| Formula | Symmetry | System | Theory | Sensitivity of the electrical resistivity to a factor-of-ten decrease in the assumed scattering rate [%] |
|---|---|---|---|---|
| Co4ZrSc5 | P4/mmm | double counting: fixed, bands: r2scan, kelvin: 600 | r2SCAN+DMFT at 600 K with a fixed double counting | 53 |